First-principles data

1. La2NpO4S in No. 38: r2SCAN+U volume 17.9 Å³ per atom